Calculated properties

crystal; symmetry; theory; result
Y₂ScNi₃Si₃; P6̄m2; r2SCAN; magnetic moment per atom 0.0 μB per atom
Be₃Sb₂P₄; R3m; r2SCAN+rVV10; E_form 0.0 eV per atom
Cs₃NaAu₄; I4̄3m; r2SCAN; E_form -0.3 eV per atom
Fe₃ScO₆; C2/c; HSE06; E_form -2.2 eV per atom